| crystal | symmetry | system | method | 300 K emission peak width (FWHM) for capture of a CBM electron by the 0 charge state [eV] |
|---|---|---|---|---|
| rubidium silver selenide RbAgSe4 | No. 19 | chlorine on the selenium site (Cl_Se), site 4a at 0.19 0.86 0.1 | r2SCAN+rVV10 with HSE06 band edges | 0.41 |